DFT (r2SCAN) gives Sc5PBi3As (Imm2, No. 44) a density of 6.599 g/cm³, a mean distance to the nearest neighbour of 2.789 Å, a lattice constant a of 4.009 Å, a lattice constant b of 5.818 Å, a lattice constant c of 20.66 Å and a mean distance from Bi to its 6 nearest neighbours of 2.968 Å. PBEsol+DMFT gives Fe2B (iron hemiboride) (I4/mcm, No. 140) a largest lasting moment of a d shell in the paramagnet of 0.872 μB and a largest instantaneous moment of a d shell of 1.931 μB. hybrid DFT (HSE06) predicts that ordered Mg0.5Zn0.375Cd0.125S (P1, No. 1) has a mean electron mass of 0.23 electron masses. MACE-MPA-0 (machine-learned potential) predicts that La substituting for Ca in Ca2CuO3 (Immm) (1 in 10) has a substitution energy of -1.5 eV. optPBE-vdW gives a (100) film of Sr2NiO3Cl (thickness ~8 Å, V replacing the outermost Ni atoms) a largest spin moment on one atom of 1.442 μB. TM predicts that RuCuGa2 (P4/mmm, No. 123) has a calculated band gap of 0.0 eV. r2SCAN-L predicts that a neutral Ge vacancy (VGe) in Ni4Ga3Ge (R3, No. 146) (32-atom simulation cell) has a density of states within about 0.4 eV of the Fermi level of 0.414 states/eV per atom. DFT-PBEsol gives the (10-10) surface of Ba2Mg6Sn3 (P-62m) (22.7 Å film) a work function of 3.1 eV. hybrid DFT (HSE06) predicts that Si substituting for Tl in KTlTe5 (Cm) (1 in 4) has a substitution energy of 1.8 eV. DFT (r2SCAN) gives Si substituting for Ge (SiGe) in Fe2CoGe (F-43m, No. 216) (1/8 substitution) a substitution energy of -0.8 eV. DFT (LDA) predicts that the CsVCl6 (110) surface (F-43m, No. 216) (slab thickness = 14.2 Å) (remark: doubtful: it includes the strain energy of another functional's geometry) has a surface energy of 0.1 J/m². MGGAC gives ordered CaZnSi0.5Ge0.5 (P-6m2, No. 187) a density of states within about 0.2 eV of the Fermi level of 0.140 states/eV per atom. DFT (r2SCAN) gives C substituting for S (site 2 of 2) in Y6As2PS3 (P-1) (1 in 9) a density of states within about 0.4 eV of the Fermi level of 0.260 states/eV per atom. TM predicts that a sheet of InAlS3 (Cmc2_1, No. 36) (number of layers: 1) has a calculated band gap of 2.6 eV. HSE12s predicts that the Ba2RuO2Se2 (010) surface (C2/m, No. 12) (slab thickness = 8.0 Å) has a largest spin moment on one atom of 1.452 μB. DFT (LDA) predicts that a sheet of Bi2In3SbTe9 (Cm, No. 8) (number of layers: 1) (remark: doubtful) has an ionization potential of 5.4 eV.